{"compound": "Y2RuIr", "space_group": "Fm-3m", "system": "species: CH4 N2 O2", "method": "DFT (r2SCAN)", "−ΔE_rxn for CH4 uptake [eV per molecule]": 2.60, "relative mass taken up as CH4 in the first step [%]": 0.70, "−ΔE_rxn for N2 uptake [eV per molecule]": 6.55, "relative mass taken up as N2 in the first step [%]": 0.6, "−ΔE_rxn for O2 uptake [eV per molecule]": 12.05, "relative mass taken up as O2 in the first step [%]": 0.8}
{"compound": "GaCoSc2", "space_group": "Fm-3m", "system": "species: CH4 H2", "method": "DFT (r2SCAN)", "−ΔE_rxn for CH4 uptake [eV per molecule]": 3.61, "relative mass taken up as CH4 in the first step [%]": 1.5, "−ΔE_rxn for H2 uptake [eV per molecule]": 1.77, "relative mass taken up as H2 in the first step [%]": 0.61}